Computed values

Compound  Case  Theory  Remark  Equilibrium defect charge state across the full band gap of In0.5Ga0.5As [e]
a Ga vacancy near the interface of Al2O3 on As-terminated In0.5Ga0.5As(001)  2.4 Å into the In0.5Ga0.5As from interface 2, the lower As-terminated (001) face of In0.5Ga0.5As against Al2O3, at a site bonded to 4 As  r2SCAN meta-GGA  one site in one model; shallow levels aren't counted; the defect moves or rebonds away from this site  1